The band of the rock of CH3 bonded to Si (mixed with the motion of the slab's own bonds; the 3rd highest in wavenumber of 3 such; one mode per cell) at the reacting site after the step O-H* + SiMe3(NMe2) → O-SiMe3* + HNMe2 on hydroxylated (101) face of α-cristobalite SiO2 with 4.9 OH nm⁻² present as single silanols (computational cell 1.6 nm² in area) was studied in PBEsol (remark: not checked against measurements; the product may have lower forms; less sure, as it couples to atoms that were held), where its IR intensity per cell with the field normal to the surface equals 0.2 km/mol.